Computed values

Bi2CrFeO6 [R3, rhombohedral] by vdW-DF-cx (remark: not the ground state) → net magnetic moment μ 0.75 μ_B/atom